Calculated properties

Va_{Zn}^{0} in LaTh3Zn2 [Fmm2] (24-atom supercell) was studied in DFT (PBEsol), where its N(E) within ~0.4 eV of E_F equals 1.201 states/eV per atom.
Cu_{Zn}^{0} in NiCu2Zn [P4/mmm] (-1.6% biaxial strain in the (001) plane, 32-atom supercell) was studied in RPBE, where its N(E) within ~0.4 eV of E_F equals 0.299 states/eV per atom.
A neutral Ti vacancy in MgTi2O4 [I41/amd] (28-atom cell) was studied in GFN1-xTB (tight binding), where its N(E) within ~0.4 eV of E_F equals 0.631 states/eV per atom.
Within r2SCAN meta-GGA, BaPtSi3 [I4mm] is found to have a N(E) within ~0.4 eV of E_F of 0.312 states/eV per atom.
Within vdW-DF2, Cu3RhCo2Al6 [Cmmm] is found to have a N(E) within ~0.4 eV of E_F of 0.459 states/eV per atom and an electron spin polarization in an energy window around E_F of -14.54 %.
Va_{Hf}^{0} in HfZrCN [P4/mmm] (32-atom supercell) was studied in DFT (PBEsol), where its N(E) within ~0.4 eV of E_F equals 0.194 states/eV per atom.
N_{O} (next to 2 W) in K2ZrWO6 [P4/mmm] (8.33% N substitution) was studied in DFT (PBEsol) (remark: doubtful), where its N(E) within ~0.4 eV of E_F equals 0.229 states/eV per atom.
Hf2Mo2CN [Cmmm] was studied in DFT-LDA, where its N(E) within ~0.4 eV of E_F equals 0.599 states/eV per atom.
Au_{Cd} in SrPdCdGa2 [Cmme] (substituted fraction x = 1/6) was studied in DFT (PBEsol), where its N(E) within ~0.4 eV of E_F equals 0.514 states/eV per atom.
LiIn [Pm-3m] was studied in DFT-LDA, where its N(E) within ~0.4 eV of E_F equals 0.306 states/eV per atom.
Within r2SCAN meta-GGA, Mo_{i}^{0} in W2MoReS8 [Pmm2] (24-atom supercell) is found to have a N(E) within ~0.4 eV of E_F of 0.295 states/eV per atom.
Within PBE+D3(BJ), TaMoSe4 [Pmmn] (remark: doubtful) is found to have a N(E) within ~0.4 eV of E_F of 0.481 states/eV per atom.